First-principles data

Q: What does rev-vdW-DF2 give for Nb4Se3Te5 (P3m1) (remark: doubtful)?
A: The mean density of states in a window of roughly ±0.4 eV centred on E_F is 0.794 states/eV per atom.

Task: estimate the GGA-PBE result for HfWGeSiO8 (P-1) (remark: doubtful).
Answer: mean density of states in a window of roughly ±0.4 eV centred on E_F 0.218 states/eV per atom

Task: estimate the GGA-PBEsol result for YFe4Al8 (I4/mmm) ((001)-plane biaxial strain: +0.8%).
Answer: mean density of states in a window of roughly ±0.4 eV centred on E_F 0.570 states/eV per atom, spin polarization near the Fermi level -28.16 %, highest spin moment of any atom 1.404 Bohr magnetons, E_strain 1.657 meV/atom and mean biaxial stress (tension positive) 2.413 GPa

Q: What does GGA-PBE give for WMoAl10 (P312) (-1.5% uniaxial strain along [11-20], other dimensions held)?
A: The mean density of states in a window of roughly ±0.4 eV centred on E_F is 0.184 states/eV per atom, the E_strain is 2.801 meV/atom and the uniaxial tensile stress (negative in compression) is -3.854 GPa.